Computed values

beta-trisilicon tetranitride in P6<sub>3</sub>/m, hexagonal, Mg<sub>Si</sub>-Si<sub>N</sub> pair, charge +3, on the N site with 3 Si at 1.73 to 1.74 Å by r2SCAN meta-GGA (remark: the vacancy's electrons may be shared out unevenly) -> Bader charge of one N atom 3.0 Å from the defect center -2.29 e, average net Bader charge of 2 nitrogen atoms at a distance of 3.1 Å from the defect centre -2.31 e, Bader charge of one N atom 3.2 Å from the defect center -2.33 e, Bader charge of one N atom 3.4 Å from the defect center -2.31 e, average net Bader charge of 2 nitrogen atoms at a distance of 3.6 Å from the defect centre -2.29 e, Bader charge of one Si atom 4.0 Å from the defect center 3.08 e